Formula	Case	Theory	Remark	Result
OH/4H-SiC(0001) (1 OH per surface Si site)	etch step (*C)3Si(OH) + HCl(g) → (*C)3SiCl + H2O(g) (HCl replacing OH), 0.98 nm² supercell	r2SCAN+rVV10	on the hexagonally stacked one of this polytype's two terraces	ZPE correction to the reactant adsorption energy 0.06 eV; zero-point energy correction to the reaction energy from separated reactants to separated products 0.03 eV
clean Si(001)-2×1	reaction H2S(g) → SH* + H* (dissociative adsorption) at neighbouring atoms of two dimers in one row (bare Si and bare Si), 2.36 nm² cell	r2SCAN+rVV10	-	zero-point energy correction to the adsorption energy before reaction 0.08 eV; ZPE(product) − ZPE(separated reactants) 0.08 eV
hydroxylated monoclinic HfO2(-111) with 2.3×10¹⁴ cm⁻² terminal and 2.3×10¹⁴ cm⁻² bridging OH groups	reaction O-H* + AlEt3 → O-AlEt2* + C2H6 (first ligand exchange), surface cell area 1.31 nm²	r2SCAN+rVV10	-	zero-point energy correction to the adsorption energy before reaction 0.01 eV
amorphous SiO2 with a surface OH concentration of 4.1 × 10¹⁴ cm⁻²	etch step (*O)3Si(OH) + HF(g) → (*O)2SiF(OH) + *OH (HF breaking the Si-O back bond, with a neighbouring group of the surface as the proton's relay), at one SiO₄ unit with initial-state Si–O distances of 1.60, 1.63, 1.64 and 1.64 Å, lateral cell area 1.45 nm²	r2SCAN+rVV10	one patch of a glass that a learned potential made; one site of one small amorphous model; the surface is metastable, as it has a lower form	zero-point correction to the adsorption energy before reaction 0.08 eV